Computed values

formula & symmetry & system & functional & remark & result \\
\hline
tetragonal CuAgBa$_2$Te$_2$F$_2$ & P-4m2, No. 115 & - & r2SCAN & - & unit-cell parameter a 4.499 Å; c-axis length 9.529 Å; mass per unit volume 6.365 g/cc; mean nearest-neighbor separation 2.732 Å; shortest bond length from Cu to its first coordination sphere 2.795 Å; first-shell Cu bond distance (max.) 2.795 Å \\
orthorhombic ScWN$_{3}$ & Ama2 & - & r2SCAN & - & lowest zone-center optical phonon frequency (negative if imaginary) 89.59 cm^-1; average electronic part of the relative permittivity 7.825; orientationally averaged refractive index in the long-wavelength limit 2.797 \\
tetragonal Nb$_{2}$N & P4$_{2}$/mnm & - & r2SCAN+SOC & - & electronic DOS in a window of about ±0.2 eV centered on the Fermi energy 0.660 states/eV per atom \\
KBaSF & P4/nmm & - & r2SCAN+D4 & - & atomic volume 25.3 Å3/atom \\
tetragonal TiNb$_{2}$Mn$_{3}$ & P4/mmm & - & HSE06 & - & electronic DOS in a window of about ±0.2 eV centered on the Fermi energy 0.257 states/eV per atom; maximum spin magnetic moment on a single atom 0.104 Bohr magnetons \\
tetragonal ordered Cs$_{0.25}$K$_{0.75}$H & I4/mmm & - & PBEsol & - & elastic stiffness c13 5.09 GPa; elastic stiffness c33 30.58 GPa; elastic stiffness c44 8.33 GPa; VRH Poisson's ratio 0.207; polycrystalline P-wave velocity 3.473 km/s; transverse sound velocity v$_{t}$ of the polycrystalline aggregate 2.111 km/s \\
K2LiP & R3m & - & PET-OMat-S (machine-learned potential) & doubtful: it relaxed to a cell whose proportions differ from the given one's by over 8% & lowest zone-center optical phonon frequency (negative if imaginary) 103.5 cm^-1 \\
monoclinic Sr$_{2}$CaB$_{2}$O$_{6}$ & C2/m & - & TASK & - & CBM effective mass 0.72 m_e \\
Fe2Ta2TeSe5 & Pm & - & PBEsol+DMFT & not the ground state & largest paramagnetic-state d-shell local moment at long times 2.538 Bohr magnetons; largest instantaneous d-electron local moment 2.743 Bohr magnetons \\
B2 CsAu & - & - & PBEsol+SOC & - & calculated minimum vertical band gap 1.055 eV \\
tetragonal NbSe$_{2}$ & P4$_{2}$/mnm & at 2.5 GPa & rev-vdW-DF2 & without LO-TO splitting & maximum zone-center phonon frequency (no LO-TO splitting) 278 cm^-1 \\
trigonal YScAlN$_{3}$ & P3m1 & -0.8% strain applied along the [1$\bar{1}$00] axis & PET-OMAD-S (machine-learned potential) & - & atomic volume 11.2 Å3/atom \\
VWRhPt & Pmmm & +3% shear strain between [100] and [001] & HSEsol & - & calculated E$_{g}$ 0.00 eV \\
trigonal MgCd$_{2}$S$_{2}$Te & P3m1 & +1.5% isotropic strain within the (0001) plane & SevenNet-l3i5 (machine-learned potential) & - & E(ε) − E(0) 3.012 meV per atom; average in-plane stress (tensile positive) 1.121 GPa \\
monoclinic Y$_{5}$InN$_{6}$ & P2/m & under biaxial strain of +2.4% in the (010) plane, other dimensions fixed & evGW0@r2SCAN & - & calculated minimum vertical band gap 1.258 eV \\
tetragonal CaAu$_{2}$GaGe & I4mm & - & r2SCAN & - & electronic DOS in a window of about ±0.2 eV centered on the Fermi energy 0.371 states/eV per atom; intraband plasma frequency ω$_{p}$ (isotropic average) 5.734 eV; basal-plane Drude plasma energy ħω_p 5.447 eV; Drude plasma frequency for light polarized along c 6.267 eV; (ρλ)_avg over directions 13.39 10⁻¹⁶ Ω m²; in-plane ρλ product 13.85 10⁻¹⁶ Ω m² \\